Relaxed structures from a DFT study of Be on Ga's site next to F on O's site in Ga2O3 (C2/m)

They can include metastable forms and reference structures, such as a clean host or a free molecule. Learned potentials proposed many of the starting structures, and made any amorphous part.

A periodic cell (BeFGa67O101), relaxed in r2SCAN:
170
Lattice="-3.3555 -4.5596 -11.2827 -1.3864 -12.1589 5.6413 -10.8701 6.0794 -5.6413" pbc="T T T"
Ga -13.531 1.525 -15.257
O -13.058 -4.559 -13.476
O -13.061 -1.512 -13.488
O -13.055 1.524 -13.487
Ga -10.172 -3.011 -12.962
Ga -10.184 0.056 -12.936
O -9.201 -4.545 -12.651
O -9.199 -1.483 -12.661
Ga -13.423 -6.076 -12.321
Ga -13.419 -3.027 -12.339
Ga -13.412 0.009 -12.328
O -11.518 -3.029 -11.66
O -11.508 -6.076 -11.616
O -5.396 -4.557 -11.643
O -11.523 0.009 -11.635
O -13.559 -7.58 -10.905
O -7.455 -6.077 -10.918
O -13.561 -4.575 -10.909
O -7.457 -3.038 -10.924
O -13.573 -1.527 -10.92
Ga -11.66 -7.642 -10.3
Ga -11.661 -4.512 -10.304
Ga -11.688 -10.641 -10.218
Ga -5.563 -6.078 -10.234
Ga -5.565 -3.035 -10.237
Ga -11.691 -1.514 -10.223
Ga -11.684 1.525 -10.234
O -9.789 -7.589 -9.897
O -3.651 -6.074 -9.907
O -9.791 -4.573 -9.898
O -9.781 -1.528 -9.915
O -9.776 1.513 -9.902
Ga -8.789 -9.115 -9.621
Ga -8.783 -6.08 -9.597
Ga -8.792 -3.048 -9.621
Ga -8.788 -0.009 -9.618
O -12.033 -12.154 -9.071
O -12.018 -9.086 -9.082
O -5.907 -7.601 -9.078
F -12.018 -6.077 -9.085
O -5.908 -4.553 -9.079
O -12.02 -3.07 -9.085
O -5.913 -1.515 -9.076
O -12.038 -0.005 -9.07
O -12.031 3.044 -9.079
O -8.332 -12.138 -7.846
O -8.357 -9.089 -7.842
O -8.27 -6.079 -7.844
O -8.357 -3.071 -7.843
O -8.334 -0.023 -7.843
Ga -5.452 -10.639 -7.304
Ga -11.562 -8.988 -7.3
Ga -5.457 -7.595 -7.3
Ga -5.452 -4.555 -7.301
Ga -11.559 -3.166 -7.304
Ga -5.425 -1.511 -7.303
Ga -11.564 -0.05 -7.297
Ga -11.566 3.02 -7.306
O -4.458 -12.161 -7.012
O -10.601 -10.563 -7.023
O -4.456 -9.119 -7.013
O -10.639 -7.433 -6.995
O -4.455 -6.077 -7.015
O -10.638 -4.722 -6.994
O -4.443 -3.039 -7.019
O -10.598 -1.592 -7.02
O -10.584 1.49 -7.011
O -10.577 4.548 -7.005
Be -11.431 -6.077 -6.854
Ga -8.675 -13.665 -6.694
Ga -8.692 -10.616 -6.689
Ga -8.723 -7.571 -6.688
Ga -8.721 -4.587 -6.687
Ga -2.53 -3.033 -6.688
Ga -8.686 -1.544 -6.688
Ga -8.67 1.503 -6.686
O -6.787 -13.675 -6.005
O -6.793 -10.63 -6.005
O -12.901 -9.106 -5.998
O -6.79 -7.6 -5.996
O -12.806 -6.078 -6.007
O -6.786 -4.556 -5.999
O -6.779 -1.527 -6.009
O -6.774 1.508 -6.006
O -8.844 -12.151 -5.285
O -8.849 -9.107 -5.284
O -8.829 -6.078 -5.266
O -2.703 -4.557 -5.281
O -8.843 -3.049 -5.283
O -2.687 -1.507 -5.293
O -8.837 -0.01 -5.282
O -8.832 3.037 -5.277
Ga -6.954 -12.152 -4.598
Ga -6.953 -9.11 -4.602
Ga -13.05 -7.587 -4.611
Ga -6.94 -6.08 -4.603
Ga -6.94 -3.045 -4.61
Ga -6.939 -0.005 -4.605
Ga -6.938 3.04 -4.596
O -5.037 -15.193 -4.271
O -5.038 -12.155 -4.277
O -5.037 -9.117 -4.271
O -5.031 -6.077 -4.265
O -5.027 -3.034 -4.267
O -11.159 -1.517 -4.252
O -5.029 -0.001 -4.269
O -11.161 1.521 -4.258
O -11.149 -7.602 -4.235
O -11.145 -4.559 -4.228
Ga -4.05 -13.676 -3.978
Ga -4.05 -10.634 -3.979
Ga -10.169 -9.129 -3.967
Ga -4.044 -7.599 -3.976
Ga -10.155 -6.083 -3.955
Ga -4.039 -4.556 -3.977
Ga -10.162 -3.033 -3.965
Ga -4.025 -1.516 -3.988
Ga -10.166 0.003 -3.972
Ga -10.173 3.045 -3.979
O -7.297 -10.635 -3.437
O -7.296 -7.598 -3.432
O -7.294 -4.558 -3.441
O -7.297 -1.523 -3.439
O -7.294 1.52 -3.445
O -3.554 -13.68 -2.217
O -3.553 -10.636 -2.218
O -9.703 -9.134 -2.194
O -3.569 -7.602 -2.206
O -9.693 -6.088 -2.185
O -3.58 -4.558 -2.201
O -9.697 -3.035 -2.186
O -3.584 -1.516 -2.205
O -3.588 1.528 -2.208
Ga -6.811 -10.65 -1.664
Ga -6.826 -7.607 -1.66
Ga -6.816 -4.565 -1.676
Ga -6.822 -1.513 -1.669
O -5.802 -12.16 -1.384
O -5.826 -9.124 -1.377
O -5.833 -6.085 -1.375
O -11.965 -4.563 -1.363
O -5.842 -3.037 -1.365
Ga -3.846 -12.158 -1.062
Ga -3.913 -9.125 -1.048
Ga -10.053 -7.612 -1.037
Ga -3.921 -6.084 -1.046
Ga -10.059 -4.567 -1.046
Ga -3.925 -3.036 -1.044
Ga -3.928 0.005 -1.049
O -2.028 -9.132 -0.357
O -8.162 -7.606 -0.352
O -2.035 -6.086 -0.353
O -8.159 -4.564 -0.371
O -2.037 -3.042 -0.359
O -4.072 -10.654 0.347
O -4.088 -7.604 0.358
O -10.215 -6.07 0.371
O -4.096 -4.558 0.362
Ga -2.178 -10.656 1.028
Ga -2.198 -7.608 1.045
Ga -2.202 -4.562 1.047
O -6.412 -9.124 1.37
O -6.421 -6.077 1.367
Ga -5.411 -10.643 1.649
Ga -5.427 -7.598 1.659
O -2.55 -12.16 2.208
O -2.551 -9.129 2.2
O -2.559 -6.082 2.205
Ga -2.085 -12.169 3.979
Ga -2.093 -9.125 3.973
